{"formula": "amorphous mixed oxide of indium, gallium and zinc in the atomic proportions 2:1:1", "case": "In atom (bonded to 5 O; to 6 O without the defect; 3.41 Å from the defect) at an O vacancy holding one H (charge -1; as H on metal; the missing O was bonded to 2 In and 1 Ga; nearest metals In at 1.9 Å, Ga at 2.1 Å, In at 2.3 Å, Zn at 2.7 Å and Zn at 3.2 Å)", "xc": "HSE06 on r2SCAN geometries", "remark": "such values missed their lab check, which had only other elements; a learned potential made the glass; it may ionize in a larger cell; metals trap two of the electrons, and in HSE06 such forms are almost never as stable as charge +1", "quadrupole coupling C_Q of ¹¹⁵In [MHz]": -283}
{"formula": "(0001)-oriented wurtzite AlN between shorted (110)-oriented aluminum electrodes", "case": "film thickness 8 cation planes, face-centered cubic aluminum strained in-plane to match the film, atomically sharp interfaces, single-domain state", "xc": "r2SCAN+rVV10", "remark": "not checked against measurements", "out-of-plane zero-field polarization of the structure in the film's middle (counted from the layered hexagonal structure) [μC/cm²]": 135.4, "electric displacement field in the film's middle [μC/cm²]": 135.5, "out-of-plane strain in the film's middle (relative to the bulk at the same in-plane lattice) [%]": 0.1, "mean out-of-plane polar cation-anion offset in the bulk [Å]": 0.59}
{"formula": "gas-phase dissociative ionization e⁻ + ZnCl(OMe) → ZnCl⁺ + OCH3 + 2 e⁻", "xc": "r2SCAN-D4//ωB97X-D3(BJ)", "remark": "not checked against measurements", "thermochemical threshold energy at 0 K [eV]": 12.40}
{"formula": "amorphous Si2N2O", "case": "reaction Si-O + HCl → Si-Cl + H-O of one molecule with one Si-O bond, at one 1.63 Å bond picked as typical, with the attacked Si bonded to 2 O and 2 N, and the leaving O to 2 Si at an angle of 135° to the bond", "xc": "PBE0-D3(BJ) on r2SCAN+rVV10 geometries", "remark": "a learned potential made the glass", "calculated gap of the cell at Γ (before the molecule comes) [eV]": 5.38}
{"formula": "(3-aminopropyl)triethoxysilane adsorbed on 4H-SiC(0001), with one OH on each top Si atom", "case": "coverage 0.56 per nm², intact", "xc": "r2SCAN+rVV10", "remark": "an idealized termination", "deformation energy of the surface [eV]": 0.61, "deformation energy of the adsorbate [eV]": 0.09, "interaction energy of the deformed adsorbate and surface [eV]": -1.94, "nonlocal dispersion term of the adsorption energy [eV]": -0.67}
{"formula": "alpha-quartz SiO2", "sg": "P3221", "case": "Fe on Si's site, in its lowest form at each charge", "xc": "DFT-r2SCAN", "remark": "the supercell may bias an open shell's anisotropy; not checked against measurements", "lowest principal value of the elastic dipole (positive if it expands the crystal) (charge 0) [eV]": -0.1, "middle principal value of the elastic dipole (positive if it expands the crystal) (charge 0) [eV]": 1.7, "highest principal value of the elastic dipole (positive if it expands the crystal) (charge 0) [eV]": 4.0}
{"formula": "diamond (carbon)", "case": "substitutional aluminum impurity (AlC), total magnetic moment 1 μB for q = 0 and 0 μB for q = -1", "xc": "DFT-r2SCAN", "remark": "the carrier changes its orbital on the way; from an extrapolated curve; such barriers missed their lab check, and real ones can be far lower", "classical capture barrier from the configuration-coordinate curves (hole capture at charge -1) [eV]": 1.07}
{"formula": "C at the Σ7(321)[-111] symmetric tilt GB in bcc Mo", "case": "interstitial occupancy, solute areal density of 2.69×10¹⁴ cm⁻²", "xc": "r2SCAN + Landauer transport", "remark": "this method missed its lab check on pure metals' clean boundaries; the solute changed the boundary's structure; may not be converged", "specific resistance added to the clean boundary's [fΩ m²]": 0.060, "specific resistance [fΩ m²]": 0.827, "mean electron reflection probability [%]": 49.6, "Landauer conductance per area [×10¹⁵ S/m²]": 0.6000}